O vacancy plus 2 H near the a-SiO2/a-InGaZnO4 heterointerface, model 2, d_int = 3.2 Å (in a-InGaZnO4, from interface #1) by HSE06 (remark: one site in one model; the defect moves or rebonds away from this site; a lower state of another sort isn't counted; an unsure charge correction; a lower structure may be missing; the passivant doesn't stay bonded at the defect; not checked against measurements) → binding energy (positive if bound) relative to 2 separate atoms of interstitial H 5.0 Å into the amorphous InGaZnO4, Fermi level at the VBM of amorphous InGaZnO4 0.07 eV, interstitial-H binding energy (positive if bound) relative to 2 separate H_i 5.0 Å into amorphous InGaZnO4, Fermi energy at the a-InGaZnO4 gap center 0.07 eV, binding energy of 2 H atoms relative to separate interstitials 5.0 Å into amorphous InGaZnO4 (positive if bound), Fermi level at the amorphous InGaZnO4 conduction-band edge 0.07 eV